Calculated properties

- Ba10In12OSe9 (space group No. 8), (001) slab: r2SCAN+rVV10 surface energy 0.2 J/m2
- Co4NbNTe4 (space group No. 87): r²SCAN volume 20 Å³/atom
- Ni2GaSn (space group No. 4): r2SCAN+rVV10 formation energy -0.2 eV/atom
- Li12Ge2S5 (space group No. 166): r2SCANh calculated least direct gap 1.79 eV, calculated band gap with spin-orbit coupling 1.21 eV, density 2.13 g/cm³, energy above competing phases 10 meV/atom